Simulation summary

Q: What does r2SCAN on HSE06 geometries give for a Mo-for-Al substitution (Mo_Al) in wurtzite aluminium nitride (charge +1, spin 1, about C3v symmetry, nucleus: N with 4 Al at 1.87 to 1.90 Å, 4.27 Å from the atom with the most spin, mean of 6 alike)?
A: The ¹⁴N quadrupole coupling constant e²qQ/h is -0.08 MHz and the N↑ − N↓ in the atom's Voronoi cell is 0.002 electrons.

Task: estimate the r2SCAN on HSE06 geometries result for B on the N site (B_N) in BN (boron nitride) (space group F-43m) (charge -1, spin 1/2, about C3v symmetry, nucleus: N with 4 B at 1.55 to 1.57 Å, 2.64 Å from the atom with the most spin, mean of 3 alike).
Answer: ¹⁴N quadrupole coupling constant e²qQ/h 0.28 MHz and N↑ − N↓ in the atom's Voronoi cell 0.026 electrons